First-principles data

4H-SiC(000-1) with one H on each top C atom, after adsorbing 4.1 HCl per nm², 0.98 nm² cell / r2SCAN+rVV10 (remark: a rebuilt layer, which a real surface needn't reach; from a provisional projection; on the hexagonally stacked one of this polytype's two terraces) / mean ICOHP of the intact C–Si back bonds before modification, for surface C bonded to 1 H of the added atoms -7.23 eV / mean ICOHP of remaining carbon–silicon back bonds after the modification at surface C attached to 1 added H -7.37 eV